DFT results

Compound & Case & Theory & Remark & Result \\
\hline
Co(0001) slab, initially bare, with Cl surface coverage of 9.5 atoms per square nanometre & 0.63 nm^2 surface supercell & r²SCAN+rVV10 & from a provisional projection & ICOHP_avg,before of retained Co–Co back bonds for surface Co that ends up bonded to 1 added Cl -1.26 eV; final-state average ICOHP of the unbroken back bonds to Co of surface Co atoms having 1 added Cl neighbours -1.22 eV \\
0.9 O atoms nm⁻² on initially bare CoSi2(111) ending in a Si-Co-Si trilayer & 1.10 nm^2 surface supercell & r²SCAN+rVV10 & from a provisional projection & initial-state average ICOHP of the back bonds to Co left unbroken, for surface Si that gains 1 added O neighbours -2.43 eV; post-modification mean ICOHP of surviving back bonds to Co at surface Si bonded to 1 added O -2.08 eV \\